Simulation summary

According to HSE, a Fe-for-Mn substitution ($\mathrm{Fe_{Mn}}$) in MnPt$_{7}$ (space group I4/mmm, #139) (substituted fraction x = 1/4) has a density of states within about 0.4 eV of the Fermi level of 0.646 states/eV per atom, a spin polarisation near the Fermi level of -25.32 % and a largest spin moment on one atom of 4.525 μB.
At the GGA-PBEsol level, Ti$_{8}$N$_{4}$O (space group P-4m2, #115) shows a density of states within about 0.4 eV of the Fermi level of 0.593 states/eV per atom.
According to rVV10, the (0001) surface of CoAl3 (space group P63/mmc) (15.0 Å film) has a work function of 3.82 eV.
According to rev-vdW-DF2, a 2D slab of Zn$_{2}$In$_{2}$S$_{5}$ (space group R3m, #160) (1 layer thick) has an energy of formation of -0.63 eV/atom.
At the r²SCAN level, a neutral Al-on-Sc antisite ($\mathrm{Al_{Sc}}$) in Sc$_{2}$AuAl$_{3}$ (space group R-3m, #166) (24-atom simulation cell) shows a density of states within about 0.4 eV of the Fermi level of 0.597 states/eV per atom.
According to HSE, the (010) surface of MgCd2Se3 (space group Imm2) (12.8 Å film) has a calculated band gap of 2.52 eV.
At the MS0 level, Tl$_{2}$WCl$_{4}$Br$_{2}$ (space group C2/m, #12) shows a density of states within about 0.2 eV of the Fermi level of 1.114 states/eV per atom.
At the r²SCAN level, Cu substituting for Ge in chalcopyrite ZnGeP2 (space group I-42d) (1 in 8) shows a calculated widest gap near the Fermi level of 1.094 eV and a calculated gap between filled and empty levels of 0.000 eV. When undoped ZnGeP2 (chalcopyrite, I-42d) is measured, the band gap is 2.2 eV (298 K).